Computed values

compound  space group  system  functional  result
Si2Zr  No. 63  -  r²SCAN+rVV10  magnetization M 0.00 μB/atom
Co2TiZr  No. 225  -  r2SCAN  mean specific surface energy of the Wulff polyhedron 2.10 J/m²; flatness of the minimum-surface-energy crystal shape 1; equilibrium crystal shape (ECS) elongation 1; formation energy at a particle size of 5 nm -0.068 eV per atom
ThCu2Si2  I4/mmm  (116) surface  r2SCAN  surface energy 1.53 J/m²
La4NiN  C2/m  -  r2SCAN  theoretical bandgap energy 0.00 eV